monoclinic HfO2 (space group P21/c), Mg_Hf-W_Hf pair by r2SCAN => pair binding energy for Mg_Hf′′ + W_Hf^{••} → (Mg_Hf–W_Hf)^{×} (isolated defects minus complex) 1.15 eV, pair binding energy for Mg_Hf′′ + W_Hf^{•} → (Mg_Hf–W_Hf)′ (isolated defects minus complex) 0.67 eV, pair binding energy for Mg_Hf′′ + W_Hf^{×} → (Mg_Hf–W_Hf)′′ (isolated defects minus complex) 0.16 eV, pair binding energy for Mg_Hf′′ + W_Hf′ → (Mg_Hf–W_Hf)′′′ (isolated defects minus complex) -0.27 eV